Computed values

Formula & Symmetry & Case & Functional & Remark & Result & experiment \\
\hline
Au & Fm-3m & +3% uniaxial strain along [001] & r2SCAN meta-GGA & - & intrinsic resistivity at 300 K 3.0 μΩ·cm & unstrained Au (Fm-3m): resistivity 2.2 μΩ cm (bulk value) \\
Ca4SnP & P4/mmm & - & DFT-LDA & - & volume 29.4 Å^3/atom & - \\
Zr3Ni & P4/mmm & - & EAM (force field) & - & softest optical mode frequency at q = 0 (negative if unstable) 117.3 1/cm & - \\
Lu6As2PSb3 & C2/m & on the lattice of La6As2PSb3 & MACE-MPA-0 (machine-learned potential) & without LO-TO splitting & top zone-centre optical mode 181 1/cm & - \\
SrV2O6 & C2/m & +2.4% isotropic strain within the (010) plane & r²SCAN+D3(BJ) & - & elastic strain energy 4.967 meV per atom; direction-averaged in-plane stress σ_ip (positive for tension) 2.254 GPa & - \\
Al5PBi2Sb2 & R3m & - & PET-OMat-S (machine-learned potential) & - & volume 29.4 Å^3/atom & - \\
InAl2N3 & P3m1 & - & r²SCAN-L & - & volume 12.1 Å^3/atom & - \\
C11b Cr2Al & I4/mmm & - & TM & - & calculated energy gap 0.00 eV & - \\